First-principles data

isolated neutral Te–Hf diatomic system, most stable electronic state found, E = 0 for the dissociated atoms / scalar-relativistic PBE0 (remark: not checked against measurements) / energy relative to the separated atoms at R = 0.9 Å 450.1 eV / energy relative to the separated atoms at R = 1 Å 288.4 eV
isolated neutral In–Lu diatomic system, most stable electronic state found, E = 0 for the dissociated atoms / scalar-relativistic MP2 (remark: not checked against measurements) / energy relative to the separated atoms at R = 1 Å 254.8 eV / energy relative to the separated atoms at R = 1.1 Å 164.9 eV / energy relative to the separated atoms at R = 1.2 Å 108.7 eV / energy relative to the separated atoms at R = 1.3 Å 72.63 eV / energy relative to the separated atoms at R = 1.4 Å 48.87 eV / energy relative to the separated atoms at R = 1.5 Å 32.98 eV
isolated neutral Be–Na diatomic system, most stable electronic state found, E = 0 for the dissociated atoms / scalar-relativistic Hartree-Fock (remark: not checked against measurements) / energy relative to the separated atoms at R = 0.6 Å 92.84 eV / energy relative to the separated atoms at R = 0.7 Å 55.65 eV / energy relative to the separated atoms at R = 0.8 Å 35.00 eV / energy relative to the separated atoms at R = 0.9 Å 23.26 eV / energy relative to the separated atoms at R = 1 Å 16.39 eV / energy relative to the separated atoms at R = 1.1 Å 12.18 eV
isolated neutral Ti–Lu diatomic system, most stable electronic state found, E = 0 for the dissociated atoms / scalar-relativistic PBE0 (remark: not checked against measurements) / energy relative to the separated atoms at R = 1.3 Å 32.26 eV / energy relative to the separated atoms at R = 1.4 Å 20.26 eV / energy relative to the separated atoms at R = 1.5 Å 12.55 eV / energy relative to the separated atoms at R = 1.6 Å 7.500 eV / energy relative to the separated atoms at R = 1.8 Å 2.486 eV / energy relative to the separated atoms at R = 2 Å 0.510 eV
an isolated pair of neutral Ga and Pb atoms, lowest electronic state found, relative to the separate atoms / scalar-relativistic LDA (remark: not checked against measurements; lacks spin-orbit coupling, which matters here) / energy relative to the separated atoms at R = 1.8 Å 3.777 eV / energy relative to the separated atoms at R = 2 Å 0.083 eV / energy relative to the separated atoms at R = 2.2 Å -1.540 eV / energy relative to the separated atoms at R = 2.4 Å -2.364 eV
isolated neutral Rh–Ag diatomic system, most stable electronic state found, E = 0 for the dissociated atoms / scalar-relativistic r2SCAN (remark: not checked against measurements) / energy relative to the separated atoms at R = 1.4 Å 36.88 eV / energy relative to the separated atoms at R = 1.5 Å 23.30 eV / energy relative to the separated atoms at R = 1.6 Å 14.55 eV / energy relative to the separated atoms at R = 1.8 Å 5.061 eV / energy relative to the separated atoms at R = 2 Å 0.677 eV / energy relative to the separated atoms at R = 2.2 Å -1.119 eV
an isolated pair of neutral Ne and Cl atoms, lowest electronic state found, relative to the separate atoms / scalar-relativistic LDA (remark: not checked against measurements) / energy relative to the separated atoms at R = 1.5 Å 5.394 eV / energy relative to the separated atoms at R = 1.6 Å 3.571 eV / energy relative to the separated atoms at R = 1.8 Å 1.438 eV / energy relative to the separated atoms at R = 2 Å 0.494 eV / energy relative to the separated atoms at R = 2.2 Å 0.115 eV / energy relative to the separated atoms at R = 2.4 Å -0.019 eV
isolated neutral Cu–As diatomic system, most stable electronic state found, E = 0 for the dissociated atoms / scalar-relativistic r2SCAN (remark: not checked against measurements) / energy relative to the separated atoms at R = 0.25 Å 9797.2 eV / energy relative to the separated atoms at R = 0.3 Å 6449.3 eV / energy relative to the separated atoms at R = 0.35 Å 4292.6 eV / energy relative to the separated atoms at R = 0.4 Å 2914.1 eV / energy relative to the separated atoms at R = 0.45 Å 2058.0 eV / energy relative to the separated atoms at R = 0.5 Å 1503.0 eV
isolated neutral Li–Pb diatomic system, most stable electronic state found, E = 0 for the dissociated atoms / scalar-relativistic CCSD(T) (remark: not checked against measurements; lacks spin-orbit coupling, which matters here) / energy relative to the separated atoms at R = 0.7 Å 157.8 eV / energy relative to the separated atoms at R = 0.8 Å 100.2 eV / energy relative to the separated atoms at R = 0.9 Å 64.33 eV / energy relative to the separated atoms at R = 1 Å 42.05 eV / energy relative to the separated atoms at R = 1.1 Å 28.03 eV / energy relative to the separated atoms at R = 1.2 Å 19.02 eV
isolated neutral Br–Pd diatomic system, most stable electronic state found, E = 0 for the dissociated atoms / scalar-relativistic MP2 (remark: not checked against measurements) / energy relative to the separated atoms at R = 1.8 Å 1.537 eV / energy relative to the separated atoms at R = 2 Å -1.116 eV / energy relative to the separated atoms at R = 2.2 Å -1.995 eV
an isolated pair of neutral Fe and Sn atoms, lowest electronic state found, relative to the separate atoms / scalar-relativistic LDA (remark: not checked against measurements) / energy relative to the separated atoms at R = 2.2 Å -3.115 eV
isolated neutral Li–Kr diatomic system, most stable electronic state found, E = 0 for the dissociated atoms / scalar-relativistic CCSD(T) (remark: not checked against measurements) / energy relative to the separated atoms at R = 1.4 Å 8.050 eV / energy relative to the separated atoms at R = 1.5 Å 5.513 eV / energy relative to the separated atoms at R = 1.6 Å 3.765 eV / energy relative to the separated atoms at R = 1.8 Å 1.761 eV / energy relative to the separated atoms at R = 2 Å 0.851 eV / energy relative to the separated atoms at R = 2.2 Å 0.446 eV
an isolated pair of neutral F and Cs atoms, lowest electronic state found, relative to the separate atoms / scalar-relativistic Hartree-Fock (remark: not checked against measurements) / energy relative to the separated atoms at R = 0.2 Å 8876.0 eV / energy relative to the separated atoms at R = 0.25 Å 5470.0 eV / energy relative to the separated atoms at R = 0.3 Å 3625.5 eV / energy relative to the separated atoms at R = 0.35 Å 2533.3 eV / energy relative to the separated atoms at R = 0.4 Å 1809.8 eV / energy relative to the separated atoms at R = 0.45 Å 1310.3 eV
isolated neutral Na–Ti diatomic system, most stable electronic state found, E = 0 for the dissociated atoms / scalar-relativistic Hartree-Fock (remark: not checked against measurements) / energy relative to the separated atoms at R = 0.4 Å 1078.0 eV / energy relative to the separated atoms at R = 0.45 Å 770.7 eV / energy relative to the separated atoms at R = 0.5 Å 560.1 eV / energy relative to the separated atoms at R = 0.6 Å 315.7 eV / energy relative to the separated atoms at R = 0.7 Å 194.4 eV / energy relative to the separated atoms at R = 0.8 Å 129.2 eV
isolated neutral Os–Pt diatomic system, most stable electronic state found, E = 0 for the dissociated atoms / scalar-relativistic Hartree-Fock (remark: not checked against measurements; lacks spin-orbit coupling, which matters here) / energy relative to the separated atoms at R = 1.1 Å 192.0 eV / energy relative to the separated atoms at R = 1.2 Å 118.7 eV / energy relative to the separated atoms at R = 1.3 Å 74.00 eV / energy relative to the separated atoms at R = 1.4 Å 46.49 eV / energy relative to the separated atoms at R = 1.5 Å 29.60 eV / energy relative to the separated atoms at R = 1.6 Å 19.15 eV
an isolated pair of neutral Si and Br atoms, lowest electronic state found, relative to the separate atoms / scalar-relativistic LDA (remark: not checked against measurements) / energy relative to the separated atoms at R = 0.2 Å 9251.9 eV / energy relative to the separated atoms at R = 0.25 Å 5759.6 eV / energy relative to the separated atoms at R = 0.3 Å 3738.9 eV / energy relative to the separated atoms at R = 0.35 Å 2539.6 eV / energy relative to the separated atoms at R = 0.4 Å 1802.0 eV / energy relative to the separated atoms at R = 0.45 Å 1327.3 eV
an isolated pair of neutral Si and As atoms, lowest electronic state found, relative to the separate atoms / scalar-relativistic ωB97M-V (remark: not checked against measurements) / energy relative to the separated atoms at R = 0.5 Å 928.9 eV / energy relative to the separated atoms at R = 0.6 Å 531.1 eV / energy relative to the separated atoms at R = 0.7 Å 303.6 eV / energy relative to the separated atoms at R = 0.8 Å 181.8 eV / energy relative to the separated atoms at R = 0.9 Å 114.4 eV / energy relative to the separated atoms at R = 1 Å 74.64 eV
isolated neutral N–I diatomic system, most stable electronic state found, E = 0 for the dissociated atoms / scalar-relativistic ωB97M-V (remark: not checked against measurements) / energy relative to the separated atoms at R = 1.8 Å -1.608 eV / energy relative to the separated atoms at R = 2 Å -1.878 eV
an isolated pair of neutral Rh and Os atoms, lowest electronic state found, relative to the separate atoms / scalar-relativistic MP2 (remark: not checked against measurements; less sure, as one determinant describes the pair poorly) / energy relative to the separated atoms at R = 1 Å 239.9 eV
isolated neutral He–Mn diatomic system, most stable electronic state found, E = 0 for the dissociated atoms / scalar-relativistic r2SCAN (remark: not checked against measurements) / energy relative to the separated atoms at R = 0.25 Å 749.9 eV / energy relative to the separated atoms at R = 0.3 Å 493.9 eV / energy relative to the separated atoms at R = 0.35 Å 335.6 eV / energy relative to the separated atoms at R = 0.4 Å 234.9 eV / energy relative to the separated atoms at R = 0.45 Å 169.3 eV / energy relative to the separated atoms at R = 0.5 Å 125.3 eV
isolated neutral Ca–Sb diatomic system, most stable electronic state found, E = 0 for the dissociated atoms / scalar-relativistic r2SCAN (remark: not checked against measurements) / energy relative to the separated atoms at R = 1.2 Å 80.16 eV / energy relative to the separated atoms at R = 1.3 Å 54.96 eV / energy relative to the separated atoms at R = 1.4 Å 37.24 eV / energy relative to the separated atoms at R = 1.5 Å 25.32 eV / energy relative to the separated atoms at R = 1.6 Å 17.28 eV / energy relative to the separated atoms at R = 1.8 Å 7.872 eV
isolated neutral Fe–Se diatomic system, most stable electronic state found, E = 0 for the dissociated atoms / scalar-relativistic ωB97M-V (remark: not checked against measurements) / energy relative to the separated atoms at R = 0.6 Å 792.6 eV / energy relative to the separated atoms at R = 0.7 Å 469.8 eV / energy relative to the separated atoms at R = 0.8 Å 281.7 eV / energy relative to the separated atoms at R = 0.9 Å 170.3 eV / energy relative to the separated atoms at R = 1 Å 103.1 eV / energy relative to the separated atoms at R = 1.1 Å 64.02 eV
single gas-phase pair of neutral Be atoms, most stable electronic state found, E = 0 for the dissociated atoms / scalar-relativistic r2SCAN (remark: not checked against measurements) / energy relative to the separated atoms at R = 0.25 Å 328.8 eV / energy relative to the separated atoms at R = 0.3 Å 228.4 eV / energy relative to the separated atoms at R = 0.35 Å 162.8 eV / energy relative to the separated atoms at R = 0.4 Å 118.7 eV / energy relative to the separated atoms at R = 0.45 Å 88.50 eV / energy relative to the separated atoms at R = 0.5 Å 67.56 eV
isolated neutral Ar–Ga diatomic system, most stable electronic state found, E = 0 for the dissociated atoms / scalar-relativistic r2SCAN (remark: not checked against measurements) / energy relative to the separated atoms at R = 3 Å 0.035 eV / energy relative to the separated atoms at R = 3.25 Å -0.002 eV